Computed values

According to DFT-r2SCAN, a freestanding 1.12-nm-thick (101̄0)-oriented thin film of MoP in P6̄m2 (8 atomic layers, unlike faces with the top one P-terminated, with 9.7 H atoms/nm² adsorbed in an ordered layer on the top face) has a height of H above the film's highest atom of 1.41 Å and a shortest distance from adsorbed H to P of 1.41 Å.

According to DFT-r2SCAN, a freestanding 0.57-nm-thick (110)-oriented thin film of Al₂Cu in I4/mcm (5 atomic layers, both faces Al-terminated and cut 1.35 Å above the next Al layer, with 4.9 H atoms/nm² adsorbed in an ordered layer on the top face) has a height of H above the film's highest atom of 1.04 Å and a shortest distance from adsorbed H to Al of 1.78 Å.